r2SCAN+D3(BJ)-ATM gives a neutral missing vanadium atom (Va_V) in VTi5C3 in Cmmm (36-atom supercell) a DOS within ~0.4 eV of E_F of 0.677 states/eV per atom.
DD-r2SCANH predicts that AlGaBN3 in Cc has a calculated maximum gap around the Fermi energy of 6.055 eV and a calculated energy gap between occupied and unoccupied states of 6.055 eV.
r2SCAN+SOC gives the (100) surface of BiMg8 in I4/mmm (4.9 Å slab) (remark: doubtful) a DOS within ~0.2 eV of E_F of 0.632 states/eV per atom.
PBEsol+DMFT gives NiPt4 in I4/m a maximum PM-phase persistent d-shell moment of 0.430 Bohr magnetons, a largest instantaneous d-shell moment m_inst of 1.055 Bohr magnetons and a quasiparticle mass renormalization of 1.341.
r2SCAN+rVV10 gives the (10-10) surface of CoWGe in P-62m (10.4 Å slab) (remark: doubtful: the cells may differ in a second way, such as a distortion that only some of them made, so their differences needn't come from the stated change) a magnetization M of 0.19 μ_B/atom.
rVV10 gives a neutral missing S atom (v_S) (site 1 of 8) in SnW2NbS8 in P3m1 (pure-element reservoirs, 36-atom supercell) a defect formation enthalpy ΔH_f of 3.71 eV.
GGA-PBEsol predicts that a neutral missing F atom (v_F) in MoNa3O3F3 in R3 (30-atom supercell) (remark: doubtful: the result may have an error that comes from the set-up or the analysis) has a maximum local spin moment of 0.300 Bohr magnetons.
r²SCAN gives a neutral Sn antisite on the Ag site (Sn_Ag) in SnAuAg in F-43m (24-atom supercell) a DOS within ~0.4 eV of E_F of 0.352 states/eV per atom.
HSE predicts that a neutral Sn antisite on the S site (Sn_S) (next to 3 Sn) in a sheet of Sn2HfS3Se3 (pure-element reservoirs, 27-atom supercell) (remark: doubtful: it includes the strain energy of another functional's geometry) has a defect formation enthalpy ΔH_f of 1.42 eV.
r²SCAN predicts that Zn3Ru in I4/mmm has a DOS within ~0.2 eV of E_F of 0.438 states/eV per atom.
r²SCAN gives Sn incorporated on the In sublattice (Sn_In) in InPd2S3 in P-3m1 (1 out of 6) a DOS within ~0.4 eV of E_F of 0.414 states/eV per atom.
GGA-PBEsol gives the (110) surface of AgPdSc2 in Fm-3m (9.4 Å slab) a workfunction of 3.54 eV.
GGA-PBEsol predicts that a (001) film of Ni2PtF8 (about 8 Å thick (on the ordered crystal's own axes), with H for the outermost F) has a maximum local spin moment of 1.711 Bohr magnetons.
GGA-PBEsol gives Sn4Ir6La in P-6m2 a DOS within ~0.4 eV of E_F of 0.473 states/eV per atom.
r2SCAN+SOC gives Hg incorporated on the Zn sublattice (Hg_Zn) (site 2 of 2) in Zn3La4Si5 in P-6m2 (1 out of 9) a DOS within ~0.4 eV of E_F of 0.430 states/eV per atom.
r2SCAN+D3(BJ) gives Ta substituting for Ca in CaGe2O5 in P-1 (1 in 4) a total spin magnetic moment of the cell of 1 Bohr magnetons and a maximum local spin moment of 0.139 Bohr magnetons.
DD-r2SCANH predicts that CdMgSe2 in P-4m2 has a calculated maximum gap around the Fermi energy of 3.135 eV and a calculated energy gap between occupied and unoccupied states of 3.135 eV.
r2SCAN+rVV10 predicts that a neutral missing La atom (v_La) in double perovskite PtNiLa2O6 (pure-element reservoirs, 40-atom supercell) (remark: doubtful: it includes the strain energy of another functional's geometry) has a defect formation enthalpy ΔH_f of 12.10 eV.
HSE gives a neutral missing Ta atom (v_Ta) (site 3 of 3) in Ta5As2P3 in P-6m2 (pure-element reservoirs, 30-atom supercell) (remark: doubtful: it includes the strain energy of another functional's geometry) a defect formation enthalpy ΔH_f of 5.15 eV.
HSE gives a neutral Bi interstitial in RbKSn2Bi2 in P3m1 (24-atom cell, from the pure elements) (remark: doubtful: it includes the strain energy of another functional's geometry) a defect formation enthalpy ΔH_f of 1.45 eV.
DFT-LDA predicts that S incorporated on the Se sublattice (S_Se) (next to 3 Pd) in Pd2PtTe4Se2 in Cm (1 out of 6) (remark: doubtful: it includes the strain energy of another functional's geometry) has a substitution energy E_sub of -0.06 eV.
r²SCAN predicts that Ni incorporated on the In sublattice (Ni_In) in φ-In2Ag in I4/mcm (1 out of 16) has a DOS within ~0.4 eV of E_F of 0.386 states/eV per atom.
r²SCAN gives Nb substituting for Zr (14-fold site) in Zr3Sb4 in I4/mmm (1 in 15) a unit-cell parameter a of 3.841 Å, a lattice constant c of 22.36 Å, an average of the 14 shortest interatomic distances from the doping site of 3.348 Å and a change in average atomic volume of -1.098 %.
WC predicts that the (11-20) surface of LiBa2CuP2 in P-6m2 (4.3 Å film) (remark: doubtful: it includes the strain energy of another functional's geometry) has a surface energy of 0.71 J/m2.
HSE predicts that the (001) surface of ZnCaO2 in Pnma (16.0 Å slab) has a calculated smallest direct gap of 3.255 eV.
HSEsol gives the (001) surface of CuIn4 in P4/nbm (17.3 Å film) a DOS within ~0.2 eV of E_F of 0.396 states/eV per atom.
HSE gives a neutral Si vacancy (8-fold site) in Ca2ScPt4Si3 in C222 (30-atom cell, from the pure elements) (remark: doubtful: it includes the strain energy of another functional's geometry) a defect formation enthalpy ΔH_f of 2.11 eV.
mBEEF predicts that a neutral missing Mg atom (v_Mg) (site 1 of 2) in CuMg2 in Fddd (36-atom supercell) has a DOS within ~0.4 eV of E_F of 0.324 states/eV per atom.
r2SCAN+rVV10 predicts that FeYF6 in Fm-3m has a formation energy from the elements of -3.50 eV atom⁻¹.
r2SCAN+rVV10 gives a freestanding sheet of Sn2VSe6 in P-31m (number of layers: 2) (remark: doubtful: the cells may differ in a second way, such as a distortion that only some of them made, so their differences needn't come from the stated change) a DOS within ~0.2 eV of E_F of 0.249 states/eV per atom.
r2SCAN+D3(BJ)-ATM predicts that the (010) surface of CdMg2Te3 in Cc (20.5 Å slab) has a surface energy of 0.42 J/m2.
BEEF-vdW gives Ta incorporated on the Nb sublattice (Ta_Nb) (site 1 of 5) in Nb10Ti in C2/m (1 out of 30) a DOS within ~0.4 eV of E_F of 1.488 states/eV per atom.